Simulation summary

[harmonic transition-state theory on r2SCAN+rVV10//rev-vdW-DF2] Al(CH₃)₂I(ads) → Al(CH₃)I(ads) + CH₃(ads) on Mo(110) (remark: the same calculation in rev-vdW-DF2 missed its lab check on barriers; an adsorbate has partly split; a pose with a barely broken bond is lower; no saddle was found on the path; a reactant or product has no intact minimum; further bonds break past the saddle): log10 of the backward rate constant in s⁻¹ (300 °C, per site at unit coverages) = -11.2